Computed values

1. Zn4Ag3Rh (P4/mmm), (110) facet, t_film = 4.3 Å: r²SCAN+D3(BJ)-ATM work function 4.40 eV
2. CdAs2 (cadmium diarsenide) (I4122): AM05 calculated widest gap near the Fermi level 0.208 eV, calculated gap between filled and empty levels 0.208 eV; vs experiment: band gap 1.0 eV (approximate value, crystalline)